Simulation summary

A surface Ni atom (bonded to 4 Si, and to I of the adsorbate; level with the adsorbate-free surface's top heavy atom; one of 4 alike) beside reacted SiI4 (split into I2Si (on Ni and Si) and 2 × I (on Ni and Si)) on bare NiSi (010) substrate (Pnma axes, b < a, c) (coverage 0.89 per nm²) was studied in r2SCAN ΔSCF on r2SCAN+rVV10 geometries (remark: its lab check passed, but had no case like this; the thin slab distorts; the surface is metastable, as it has a lower form; other products may be lower), where its Ni 2p3/2 relative binding energy (substrate line set to zero) equals -0.88 eV, its Ni 2p3/2 initial-state shift vs. the substrate line equals -0.85 eV and its final-state contribution to the Ni 2p3/2 core-level shift relative to the substrate peak equals -0.03 eV.